B1 InP, uniaxial strain ∥ [110]: +2.4%; GGA-PBEsol (remark: doubtful); strain energy: 3.254 meV per atom
tetragonal MnIr<sub>2</sub>Al<sub>3</sub> (space group P4/mmm), -1.2% (110) biaxial strain; r²SCAN (remark: doubtful); strain energy: 4.160 meV per atom; mean in-plane normal stress in the tension-positive convention: -4.212 GPa
rhombohedral perovskite KNbO<sub>3</sub>, under biaxial strain of -4.5% in the (11-20) plane, other dimensions fixed; SCAN+rVV10; strain energy: 68.38 meV per atom; mean in-plane normal stress in the tension-positive convention: -21.89 GPa
monoclinic Sn<sub>8</sub>S<sub>4</sub>SeTe<sub>3</sub> (space group C2/m), uniaxial ε_[001] = +2%, ε<sub>⊥</sub> = 0; MACE-MPA-0 (machine-learned potential); strain energy: 2.048 meV per atom; σ (uniaxial, tension positive): 1.115 GPa
orthorhombic NiRu<sub>3</sub>Co<sub>2</sub> (space group Amm2), +3% (100) biaxial strain; PET-OMat-S (machine-learned potential); strain energy: 28.12 meV per atom; mean in-plane normal stress in the tension-positive convention: 11.53 GPa
GaP (space group R-3m), +4.5% shear strain between [11-20] and [1-100]; GFN1-xTB (tight binding); strain energy: 4.543 meV per atom; shear stress component: 1.397 GPa
rhombohedral Sb<sub>4</sub>Te<sub>3</sub> (space group R-3m), uniaxial strain ∥ [11-20]: -1.5%; r²SCAN; strain energy: 1.119 meV per atom; σ (uniaxial, tension positive): -0.716 GPa
orthorhombic Mn<sub>3</sub>P (space group Cmcm), uniaxial ε_[010] = -2.4%, ε<sub>⊥</sub> = 0; GGA-PBEsol (remark: doubtful); strain energy: 9.184 meV per atom
tetragonal Ta<sub>8</sub>W (space group I4/mmm), shear strain of +3.6% between the [100] and [001] directions; PET-MAD-S 1.6 (machine-learned potential); strain energy: 3.832 meV per atom; shear stress component: 1.922 GPa
In2TeSe (space group Fmmm), -2.25% biaxial strain in the (010) plane, other dimensions held; vdW-DF-cx; strain energy: 7.474 meV per atom; mean in-plane normal stress in the tension-positive convention: -1.875 GPa
orthorhombic ZnGaF<sub>5</sub> (space group Immm), uniaxial strain ∥ [100]: +1.5%; PET-MAD-S 1.6+D3(BJ) (machine-learned potential); strain energy: 1.744 meV per atom; σ (uniaxial, tension positive): 2.980 GPa
Mg4CuGa (space group I422), +2.4% biaxial strain in the (110) plane, other dimensions held; vdW-DF-cx (remark: doubtful); strain energy: 8.153 meV per atom
monoclinic Ru<sub>2</sub>Hf<sub>2</sub>C<sub>3</sub> (space group C2/m), uniaxial strain ∥ [001]: +0.75%; SevenNet-l3i5 (machine-learned potential); strain energy: 0.316 meV per atom; σ (uniaxial, tension positive): 1.064 GPa
In3AlP4 (space group R-3m), -1.5% uniaxial strain along [0001]; PET-OMat-S (machine-learned potential); strain energy: 1.360 meV per atom; σ (uniaxial, tension positive): -1.438 GPa
monoclinic La<sub>2</sub>Au<sub>2</sub>CuPt<sub>3</sub> (space group Cm), +1.2% (001) biaxial strain; r²SCAN; strain energy: 2.208 meV per atom; mean in-plane normal stress in the tension-positive convention: 1.510 GPa
HfZrSn2S8 (space group C2/m), -2.4% biaxial strain in the (001) plane; GGA-PBEsol; strain energy: 8.827 meV per atom; mean in-plane normal stress in the tension-positive convention: -2.566 GPa